First-principles data

When an O atom (neighbours Zn at 1.88 Å (which has 4 O), Ga at 1.88 Å (4 O), Zn at 2.07 Å (3 O), Zn at 2.25 Å (4 O); 2.67 Å from the defect) at interstitial H (charge -1; as H on metal; nearest metals Zn at 1.6 Å, Zn at 1.8 Å, Ga at 2.9 Å, Zn at 3.2 Å and Zn at 3.3 Å) in non-crystalline Ga-Zn oxide of metal composition Ga:Zn = 1:1 is calculated with HSE06 ΔSCF on r²SCAN geometries (remark: not checked against measurements; a learned potential made the glass; usually not the lowest form at this charge; without the cell's charged background, about 0.2 eV higher per unit of positive charge), the core-level O 1s binding-energy shift (relative to its element's mean in the defect-free film) is -0.46 eV. We ran r2SCAN on cubic CoAl (space group Pm-3m) (under uniaxial compression along [111], all other stress components relaxed) (remark: past the first instability in r2SCAN) and found that its stiffness of the softest long-wavelength acoustic wave (at 18% compressive strain) is -0.9 GPa, its stiffness of the softest long-wavelength acoustic wave (at 20% compressive strain) is -36.7 GPa and its stiffness of the softest long-wavelength acoustic wave (at 30% compressive strain) is -349.7 GPa. When substitutional Bi on the Y site in cubic Y<sub>2</sub>O<sub>3</sub> (space group Ia-3) (Y site with 6 O ligands, mean bond length 2.28 Å, net spin moment 0 μB when the charge is +2 and 1 μB when it is +1) is calculated with DD-r²SCAN (remark: one charge is never the lowest (negative U); such barriers missed their lab check, and real ones can be far lower), the Marcus capture barrier (electron capture at charge +2) is 1.25 eV. When a Zn atom (bonded to 5 O; 3.54 Å from the defect) at interstitial H (charge -1; as H on metal; nearest metals Zn at 1.7 Å, In at 1.9 Å, Zn at 2.2 Å, Zn at 3.3 Å and Zn at 3.3 Å) in amorphous oxide with a metal composition of In:Ga:Zn = 5:1:6 is calculated with HSE06 on r²SCAN geometries (remark: such values missed their lab check; a learned potential made the glass; usually not the lowest form at this charge), the quadrupole coupling C_Q of ⁶⁷Zn is -9.0 MHz. When an O atom (bonded to 4 Zn; 3.52 Å from the defect) at an O vacancy with one H 2.7 Å away (charge -1; as H on metal; the missing O was bonded to 4 Zn; the metals nearest to the vacant site are Zn at 1.6 Å, Zn at 1.7 Å, Zn at 1.7 Å, Zn at 2.8 Å and Zn at 3.1 Å) in amorphous In-Zn oxide (In:Zn = 1:5) is calculated with r2SCAN (remark: such values missed their lab check; a learned potential made the glass; metals trap two of the electrons, and in HSE06 such forms are almost never as stable as charge +1), the quadrupole coupling C_Q of ¹⁷O is 1.44 MHz and the field-gradient asymmetry η is 0.71. When the gas-phase abstraction by O from Sb(N(CH<sub>3</sub>)<sub>2</sub>)3, giving Sb(CH<sub>3</sub>NCH<sub>2</sub>)(N(CH<sub>3</sub>)<sub>2</sub>)2 + OH is calculated with transition-state theory with Eckart tunneling on r²SCAN-D4//ωB97X-D3(BJ) (remark: in ωB97M-V at 300 °C it's limited by collisions, so only an upper bound; overstated, as the saddle lies below the reactants; the pair may be trapped as a complex), the log10 of the rate constant in cm³ molecule⁻¹ s⁻¹ (100 °C, high-pressure limit) is -9.2, the log10 of the rate constant in cm³ molecule⁻¹ s⁻¹ (200 °C, high-pressure limit) is -9.2, the log10 of the rate constant in cm³ molecule⁻¹ s⁻¹ (300 °C, high-pressure limit) is -9.2 and the log10 of the rate constant in cm³ molecule⁻¹ s⁻¹ (400 °C, high-pressure limit) is -9.1. When the transition state for diffusion of B into the stepped Rh(211) surface (B coverage 1.4 × 10¹⁴ cm⁻², lowest-energy adsorption site ↔ lowest-energy subsurface site no deeper than 2.15 Å) is calculated with rev-vdW-DF2, the vibrational frequency of B in the fixed host (lower of two modes across the path) is 298 cm⁻¹ and the vibrational frequency of B in the fixed host (higher of two modes across the path) is 805 cm⁻¹. We ran r2SCAN on an O vacancy near the amorphous SiO<sub>2</sub>/β-Ga<sub>2</sub>O<sub>3</sub>(-201) interface (2-coordinated site (all Si) in amorphous SiO<sub>2</sub>, 3.0 Å away from interface 1) (remark: one site in one model; not converged with the cell's size; the same calculation in HSE06 missed its lab check) and found that its transition level above valence band of β-Ga2O3 (+2/0) is 2.05 eV. When a Hf atom (bonded to 6 O at 1.97 to 2.17 Å; 4.0 Å from the defect's centre; 3.3 Å into the amorphous Hf0.5Zr0.5O2 from the interface) at interstitial H (charge -1; 3.0 Å into the amorphous Hf0.5Zr0.5O2 from the interface) in a stack of amorphous SiO<sub>2</sub> capped with amorphous Hf<sub>0.5</sub>Zr<sub>0.5</sub>O<sub>2</sub> is calculated with HSE06 ΔSCF (remark: atoms' shifts narrowly missed their lab check; one small model of the interface; the frozen core made Hf's shifts 21% too large in test molecules), the core-level Hf 4f binding-energy shift (relative to the mean line inside the amorphous Hf0.5Zr0.5O2 without the defect) is -0.37 eV. We ran r²SCAN+rVV10 on the band of the antisymmetric Si-Cl stretch of Cl bonded to Hf and Si (mixed with the antisymmetric Hf-O stretch of O bonded to three Hf and Si; antisymmetric Hf-O stretch of OH bonded to two Hf; one mode per cell) at the reacting site after the step O-H* + SiCl4 → O-SiCl3* + HCl on hydroxylated monoclinic HfO2(-111), with 2.3 terminal OH and 2.3 bridging OH per nm² (1.3 nm² cell) (remark: not checked against measurements; the product may have lower forms; less sure, as it couples to atoms that were held) and found that its infrared intensity (per cell, field normal to the surface) is 0.1 km/mol. We ran rev-vdW-DF2 on the reaction SiH2I2* → SiH2I* + I* on Si-terminated PtSi(011) (axes b < a < c) precovered with 4.4 PF3 per nm² (1.58 nm² cell) (remark: this method missed its lab check on clean surfaces' barriers; the layer has a lower arrangement that the search missed; the surface itself rearranges; the layer rearranges into a higher form than its reference, and a lower one may exist; the search may have missed a lower arrangement of the layer) and found that its activation barrier from the adsorbed reactant is 0.63 eV. We ran r2SCAN on substitutional C on the N site paired with a N monovacancy in beta-Si<sub>3</sub>N<sub>4</sub> (at N sites with 3 Si neighbors (average 1.73 Å) and 3 Si neighbors (average 1.74 Å), spin moment 0 μB in the 0 charge state and 1 μB in the -1 charge state) and found that its mass-weighted displacement ΔQ between the charge states (0/-1) is 4.04 amu^½ Å and its largest displacement of an atom between the charge states (0/-1) is 0.58 Å. When a Zn atom (bonded to 4 O; 3.25 Å from the defect) at an O vacancy holding one H (charge -1; as H on metal; the missing O was bonded to 4 Zn; nearest metals Zn at 1.9 Å, Zn at 2.0 Å, Zn at 2.1 Å, Zn at 2.2 Å and Zn at 3.4 Å) in amorphous Ga-Zn oxide (Ga:Zn = 1:5) is calculated with LAK on r²SCAN geometries (remark: such values missed their lab check; a learned potential made the glass; it may ionize in a larger cell; metals trap two of the electrons, and in HSE06 such forms are almost never as stable as charge +1), the quadrupole coupling C_Q of ⁶⁷Zn is 16.6 MHz. We ran RPBE on rescaled r²SCAN geometries on the bound vacancy–phosphorus pair in cubic Al (space group Fm-3m) (remark: not checked against measurements) and found that its log10 of the vacancies per host atom needed to trap half of the P (100 °C) is -31.0, its log10 of the vacancies per host atom needed to trap half of the P (400 °C) is -17.6 and its log10 of the vacancies per host atom needed to trap half of the P (800 °C) is -11.4. We ran HSE06 ΔSCF on r²SCAN+rVV10 geometries on an O atom (in Cl2MoO2; bonded to Mo, and to Ge of the surface) of reacted MoO2Cl2 (inserted into a surface Ge-Ge bond) on (2×1)-reconstructed Ge(100) surface with each dimer atom capped by one H (areal coverage of 0.78 per square nanometer) (remark: not checked against measurements; other products may be lower; less sure, as electrons probably drifted into a level that the hole pulls down) and found that its core-level O 1s binding-energy shift (relative to O bonded to Mo in gaseous MoO2Cl2) is -2.75 eV. When substitutional B on the Ga site in rhombohedral ZnInGaO<sub>4</sub> (space group R3m) (ordered structure, charge state +2, off-center B) is calculated with r²SCAN + T-matrix (remark: not checked against measurements; the defect's scattering is probably a little low; a charged defect's resonance can depend on the cell's size; the real, disordered material conducts heat much less well), the lowest resonant phonon-scattering frequency (sharp or broad, from the scattering phase shifts) is 2.5 THz. We ran transition-state theory with Eckart tunneling on ωB97M-V//ωB97X-D3(BJ) on the gas-phase protolysis Ir(EtCp)(CO)2 + CH3OH → Ir(CH3O)(CO)2 + EtCpH (EtCpH: 1-ethylcyclopentadiene) (remark: this method missed its lab check on rates; part of the path wasn't followed, so the barrier may be higher) and found that its log10 of the reaction probability per collision (100 °C, high-pressure limit) is -22.4, its log10 of the reaction probability per collision (200 °C, high-pressure limit) is -17.5, its log10 of the reaction probability per collision (300 °C, high-pressure limit) is -15.0 and its log10 of the reaction probability per collision (400 °C, high-pressure limit) is -13.6. We ran RPBE//rev-vdW-DF2 on the reaction Ir(C2H4)2(Cp)* → Ir(C2H4)2* + (Cp)* on Ir(100) (remark: this method puts whole depositions too far uphill; a bond is so stretched that an adsorbate may be little more than its pieces) and found that its reaction energy (each species adsorbed separately) is -3.40 eV. When interstitial H in amorphous Al-Sn-Zn oxide (Al:Sn:Zn = 1:2:4) (mean over sites) is calculated with HISS + transition-state theory with r²SCAN prefactors (remark: a learned potential made the glass; not checked against measurements; in r2SCAN it would probably ionise first at some sites; leaves out hops that are too fast for the theory, which lowers the mean), the log10 of the lowest-barrier hop's rate per second (charge -1, H moves among the metals, at 100 °C) is 1.4, the log10 of the lowest-barrier hop's rate per second (charge -1, H moves among the metals, at 250 °C) is 4.8 and the log10 of the lowest-barrier hop's rate per second (charge -1, H moves among the metals, at 400 °C) is 6.6. When a Si atom (bonded to 3 O at 1.62 to 1.63 Å and 1 Si at 2.44 Å; 1.2 Å from the defect's centre; 5.6 Å into the amorphous SiO2 from the interface) at an O vacancy (charge 0; 4.8 Å into the amorphous SiO2 from the interface) in a stack of amorphous SiO<sub>2</sub> capped with amorphous Al<sub>2</sub>O<sub>3</sub> is calculated with PBEsol ΔSCF on HSE06 geometries (remark: atoms' shifts narrowly missed their lab check; one small model of the interface; the frozen core made Si's shifts 12% too large in test molecules), the core-level Si 2p binding-energy shift (relative to the mean line inside the amorphous SiO2 without the defect) is -0.50 eV, the initial-state part of the Si 2p shift (relative to the mean line inside the amorphous SiO2 without the defect) is -0.03 eV and the final-state (screening) part of the Si 2p shift (relative to the mean line inside the amorphous SiO2 without the defect) is -0.47 eV. We ran r2SCAN on an O atom (bonded to 1 In, 1 Ga and 1 Zn; to 1 In, 1 Ga and 2 Zn without the defect; 2.29 Å from the defect) at an O vacancy holding one H (charge -1; as H on metal; the missing O was bonded to 2 Ga and 2 Zn; nearest metals Zn at 1.3 Å, Ga at 1.9 Å, Ga at 2.4 Å, Zn at 2.5 Å and Zn at 2.9 Å) in amorphous oxide with a metal composition of In:Ga:Zn = 1:1:4 (remark: not checked against measurements; a learned potential made the glass; metals trap two of the electrons, and in HSE06 such forms are almost never as stable as charge +1; without the cell's charged background, about 0.2 eV higher per unit of positive charge; with the core hole its sign may differ) and found that its initial-state O 1s binding-energy shift (relative to its element's mean in the defect-free film) is -0.41 eV and its initial-state O 1s binding-energy shift (relative to the same atom without the defect) is -0.33 eV. We ran r2SCAN on the recoil ejection of N from the surface of initially adsorbate-free Cu(110) slab with N added at an areal density of 5.6 nm⁻² (PKA: outermost N with 4 N–Cu bonds to the surface, direction: outward normal, cell: 0.72 nm², temperature: 0 K) (remark: this method missed its lab check on differences between elements' cohesive energies) and found that its frozen-atom removal energy (to take neutral N far away with every atom frozen) is 5.21 eV. We ran HSE06 ΔSCF on r²SCAN+rVV10 geometries on a C atom (in C2H5S; bonded to 2 H, C and S) of reacted EtSH (split into C2H5S (on Al) and H (on O)) on bare amorphous Al2O3 (coverage 0.90 per nm²) (remark: its lab check passed, but had no case like this; one small patch, and a learned potential made the glass; other products may be lower) and found that its core-level C 1s binding energy (from the vacuum level of the adsorbate-free surface, calibrated to one measured line) is 290.36 eV. We ran r²SCAN-D4//ωB97X-D3(BJ) on the gas-phase ion-pair formation e⁻ + Sb(OH)(OiPr)2 → Sb(OH)(OiPr)⁻ + OiPr⁺ (rearranged) + e⁻ (remark: not checked against measurements) and found that its thermochemical threshold energy at 0 K is 7.81 eV.